Calculated properties

## Nb₄W₂CoNi (R3̄m), +1% biaxial strain in the (0001) plane
r²SCAN results
mean atomic volume: 16.0 A^3/atom

## CuNiSn (P6̄2m)
MACE-MPA-0 (machine-learned potential) results
mean atomic volume: 15.1 A^3/atom

## Mg₃Y₃PtCuAl (P6̄)
MACE-MPA-0 (machine-learned potential) results
mean atomic volume: 22.4 A^3/atom

## Cu2CdSiTe4 (Ama2)
PBEsol+D3(BJ) results
mean atomic volume: 26.3 A^3/atom